Simulation summary

aqueous-phase ligand exchange between [MoO2(OH)2(H2O)] and C9H7NO yielding [MoO2(C9H6NO)(OH)(H2O)] + H2O, ligand, in any protonation state: 8-hydroxyquinolinate | r2SCAN-D4/SMD//B3LYP-D4 with 12 explicit outer waters (remark: not checked against measurements, and ωB97M-V/SMD's mean absolute error on binding constants is 1.8 log units) | decimal logarithm of the equilibrium constant K at 25 °C 7.0
the aqueous equilibrium [TeO(OH)5]⁻ + HF ⇌ [TeOF(OH)4]⁻ + H2O | LC-ωPBE-D3(BJ)/SMD//B3LYP-D4 with no outer waters (remark: not checked against measurements, and ωB97M-V/SMD's mean absolute error on binding constants is 8.1 log units) | decimal logarithm of the equilibrium constant K at 25 °C 7.5
aqueous-phase ligand exchange between [Ge(OH)4] and H4SiO4 yielding [Ge(H3SiO4)(OH)3] + H2O, ligand, in any protonation state: silicate | PBE0-D3(BJ)/SMD//B3LYP-D4 with no outer waters (remark: not checked against measurements, and ωB97M-V/SMD's mean absolute error on binding constants is 8.1 log units) | decimal logarithm of the equilibrium constant K at 25 °C -0.7
ligand-exchange equilibrium [VO2(OH)2]⁻ + C3H4O4 ⇌ [VO2(C3H2O4)(H2O)]⁻ + H2O in water, ligand, in any protonation state: malonate | ωB97M-V/SMD//B3LYP-D4 with 12 explicit outer waters (remark: not checked against measurements, and ωB97M-V/SMD's mean absolute error on binding constants is 1.8 log units) | decimal logarithm of the equilibrium constant K at 25 °C 2.7 | standard-state reaction Gibbs free energy (25 °C) -15.2 kJ/mol
ligand substitution in aqueous medium ([TaO(OH)3(H2O)2] + C2H5NO2 ⇄ [TaO(C2H4NO2)(OH)2(H2O)] + 2 H2O), ligand, in any protonation state: glycinate | r2SCAN-D4/SMD//B3LYP-D4 with no outer waters (remark: not checked against measurements, and ωB97M-V/SMD's mean absolute error on binding constants is 8.1 log units) | decimal logarithm of the equilibrium constant K at 25 °C 5.0
aqueous-phase ligand exchange between [HfF(OH)3(H2O)2] and HF yielding [HfF2(OH)2(H2O)2] + H2O | r2SCAN-D4/SMD//B3LYP-D4 with no outer waters (remark: not checked against measurements, and ωB97M-V/SMD's mean absolute error on binding constants is 8.1 log units) | decimal logarithm of the equilibrium constant K at 25 °C 11.5
ligand-exchange equilibrium [WO(O2)2(OH)(H2O)]⁻ + H2O2 ⇌ [WO(HO2)(O2)2(H2O)]⁻ + H2O in water, ligand, in any protonation state: peroxide | r2SCAN-D4/SMD//B3LYP-D4 with 12 explicit outer waters (remark: not checked against measurements, and ωB97M-V/SMD's mean absolute error on binding constants is 1.8 log units) | decimal logarithm of the equilibrium constant K at 25 °C -1.0
aqueous-phase ligand exchange between [TaF3(OH)2(H2O)] and HF yielding [TaF4(OH)(H2O)] + H2O | LC-ωPBE-D3(BJ)/SMD//B3LYP-D4 with no outer waters (remark: not checked against measurements, and ωB97M-V/SMD's mean absolute error on binding constants is 8.1 log units) | decimal logarithm of the equilibrium constant K at 25 °C 8.9